| Crystal | Case | Functional | Remark | Vertical charge transition level above the Si₀.₅Ge₀.₅ VBM (charge -1 → -2) [eV] | E_rel (q: -1 → -2, after the vertical transition) [eV] | Vertical charge transition level above the Si₀.₅Ge₀.₅ VBM (charge -2 → -1) [eV] | E_rel (q: -2 → -1, after the vertical transition) [eV] | Mass-weighted atomic displacement on charge capture or emission, ΔQ (-1/-2) [amu^½ Å] |
|---|---|---|---|---|---|---|---|---|
| germanium vacancy (V_Ge) near the interface of SiO₂ with (001)-oriented Si₀.₅Ge₀.₅ biaxially strained to match silicon | 3.7 Å into the Si0.5Ge0.5 from interface 1, at a site bonded to 1 Ge + 3 Si | DFT-HSE06 | one site in one model; this method missed its lab check | 1.01 | 0.29 | 0.44 | 0.28 | 5.8 |